Calculated properties

Task: estimate the HSE06 hybrid DFT result for CsLiAu2S2 [Cmme].
Answer: calculated energy band gap 2.75 eV

Task: estimate the HSE06 hybrid DFT result for boron oxyfluoride (BOF) [P3m1, no. 156].
Answer: calculated energy band gap 10.71 eV

Task: estimate the r2SCAN+rVV10 result for SnIr2Se5 [P2/m].
Answer: calculated energy band gap 0.66 eV

Task: estimate the r2SCAN meta-GGA result for K2CO3 [Pmmn].
Answer: calculated energy band gap 4.12 eV